1. aqueous oxidation of the Si-Si bond of SiH2(OH)-SiH2PH2 (a cluster model of phosphorus-doped silicon) by HO2⁻, 3 further explicit waters, etchant at 1 mol/L, multistep oxidation: ωB97M-V/C-PCM//B3LYP-D4 (remark: this method missed its lab check) Gibbs energy of the reactant complex relative to the separated reactants (25 °C) -16.7 kJ/mol, Gibbs energy of the first transition state relative to the separated reactants (Si-O forms, 25 °C) 11.2 kJ/mol, Gibbs energy of the intermediate relative to the separated reactants (adduct, 25 °C) -9.3 kJ/mol, Gibbs energy of the second transition state relative to the separated reactants (Si-O forms, Si-Si breaks, O-O breaks and H transfer, 25 °C) 2.0 kJ/mol, Gibbs energy of the product complex relative to the separated reactants (25 °C) -548.3 kJ/mol
2. F_O defect in a-In-Ga-O (In/Ga = 1/1), at an O site originally bonded to Ga at 1.84 Å, Ga at 1.86 Å, In at 2.08 Å, Fermi level at the conduction band minimum, against ½F2 and ½O2: HSE06 (remark: a learned potential made the glass; not checked against measurements; one site in one model; includes a lasting rearrangement of the glass) formation energy (charge -1) 1.71 eV
3. amorphous HfO2 with 6.7 OH per nm², reaction O-[C3H9Si]* + Ru(EtCp)2 → O-Ru(EtCp)* + [C3H9Si]EtCp (Ru(EtCp)2 = bis(ethylcyclopentadienyl)ruthenium) at a full inhibitor layer of (dimethylamino)trimethylsilane (bound by SiMe3(NMe2) + H* → SiC3H9* + C2H7N; 2.5 per nm²), 1.19 nm² cell, gas at 10 Pa: transition-state theory on optB88-vdW//r2SCAN+rVV10 (remark: not checked against measurements; from a constrained structure, not a true saddle; one patch of a glass that a learned potential made; with estimated vibrations) log10 of the rate constant of the reaction from the adsorbed state in s⁻¹ (250 °C) -35.1
4. β-Si3N4(0001) (6.0 NH2/nm², 6.0 NH/nm²), Sn atom (bonded to 4 Cl, and to N of the surface) of intact adsorbed SnCl4, coverage 0.67 per nm²: PBEsol ΔSCF on r2SCAN+rVV10 geometries (remark: its lab check passed, but had no case like this; its calibration, in a metal, may not carry over; less sure, as electrons probably drifted into a level that the hole pulls down) core-level Sn 3d5/2 binding energy (from the vacuum level of the adsorbate-free surface, calibrated to one measured line) 491.49 eV
5. low-cristobalite SiO2(101) with 4.9 single silanol groups per square nanometre, reaction O-Mg(C5H5)* + H2O + H2O → O-Mg(OH)* + CpH + H2O (co-reactant's ligand exchange; following O-H* + MgCp2 → O-Mg(C5H5)* + CpH; the grafted Mg is bonded to one O and one OH of the surface), 1.63 nm² cell: r2SCAN+rVV10 H-O distance at the transition state (a bond that the reaction forms) 1.00 Å, H-C distance at the transition state (a bond that the reaction forms) 1.41 Å, Mg-O distance at the transition state (a bond that the reaction forms) 1.93 Å, O-H distance at the transition state (a bond that the reaction breaks, shorter of two) 1.25 Å, O-H distance at the transition state (a bond that the reaction breaks, longer of two) 1.70 Å, Mg-C distance at the transition state (a bond that the reaction breaks, shortest of 5) 2.40 Å
6. atomic C on the Ru(0001) surface, 1.7 C atoms/nm², most stable site: RPBE on rescaled rev-vdW-DF2 geometries (remark: the same calculation in rev-vdW-DF2 missed its lab check on pure metals) adsorption energy (C taken from gaseous CH4 minus 2 H2, negative if exothermic) 1.43 eV
7. loss of one F atom from adsorbed PF2 to the surface, forming PF* and F*, on Si-terminated MoSi2(112) in the tetragonal phase: optB88-vdW//rev-vdW-DF2 (remark: the same calculation in rev-vdW-DF2 missed its lab check) activation barrier from the adsorbed reactant 0.70 eV
8. bare W(110), reaction MoCl5 → MoCl4* + Cl* at a full inhibitor layer of pyridine (bound by pyridine → C5H4N* + ½ H2; 4.7 per nm²), 1.48 nm² cell, gas at 10 Pa: transition-state theory on r2SCAN+rVV10 (remark: not checked against measurements; each molecule is taken to wait as the bound ion; from a constrained structure, not a true saddle; the inhibitors move aside, over an unknown barrier; the top may be a constrained point on the way into the layer; with estimated vibrations) log10 of the reverse rate constant in s⁻¹ (400 °C) 9.1
9. t-phase HfO2 (P42/nmc) with 6.25% Bi (cation-site basis) and 1.56% compensating O vacancies (O-site basis), stress-free, one quasi-random Hf30Bi2O63 cell: r2SCAN+rVV10 (remark: not checked against measurements; the tetragonal cell is distorted, and is tetragonal only on average) computed band gap (counting any defect levels) 3.80 eV
10. non-crystalline InGaZnO4 formed by cooling at 3 kelvin per picosecond, O atom (neighbours Ga at 1.80 Å (which has 4 O), Zn at 1.99 Å (4 O), In at 2.16 Å (6 O)), defect-free, quenched sample 2, 1 eV broadening, energy scale calibrated to ZnO's measured peak: r2SCAN with half a core hole (remark: such values missed their lab check; a learned potential made the glass) onset of the O K-edge absorption (where the cross-section reaches 0.25 Mb) 532.16 eV, centroid of the O K-edge absorption (over 528 to 548 eV) 538.80 eV, peak energy of the O K-edge absorption (1st of 3 peaks) 534.9 eV, peak energy of the O K-edge absorption (2nd of 3 peaks) 537.6 eV, peak energy of the O K-edge absorption (3rd of 3 peaks) 546.3 eV
11. a free-standing (001) film of 10 cation layers cut from rutile (P42/mnm) TiO2, 2×2 cell, with 2 × (O replaced by 2 F) on each face per 84 Å² cell: r2SCAN+rVV10 (remark: not checked against measurements) effective coordination number in cation layer 1 (counted from the surface, mean of both faces) 4.2, effective coordination number in cation layer 2 (counted from the surface, mean of both faces) 5.1, effective coordination number in cation layer 3 (counted from the surface, mean of both faces) 5.5, effective coordination number in cation layer 4 (counted from the surface, mean of both faces) 5.6, effective coordination number in cation layer 5 (counted from the surface, mean of both faces) 5.7
12. bare (110) face of RuAl, surface Ru atom (bonded to 6 Al and 4 Ru, and to C of the adsorbate; 0.1 Å above the adsorbate-free surface's top heavy atom; one of 2 alike) beside intact adsorbed CF2, coverage 1.00 per nm²: RPBE ΔSCF on r2SCAN+rVV10 geometries (remark: its lab check passed, but had no case like this; its calibration, in a metal, may not carry over; at best metastable, as a reacted form is lower) core-level Ru 3d5/2 binding energy (from the Fermi level, calibrated to one measured line) 278.95 eV